First-principles data

compound & case & theory & remark & relative energy of the initial state (zero: separated neutral site and H$_2$ gas molecule) [eV] & E$_{TS}$ − E(site⁰) − E(H$_2$, gas) [eV] & final-state energy relative to the isolated neutral site and gas-phase H$_2$ [eV] \\
\hline
normal Si-O bond close to the 4H-SiC(11$\bar{2}$0)/SiO$_2$ interface & 0.2 Å into the 4H-SiC from interface 1, total charge 0, reaction: Si-O + H2 → Si-H + H-O & r2SCAN+rVV10 & one path at one site in one model; not checked against measurements & -0.09 & 3.15 & 1.72 \\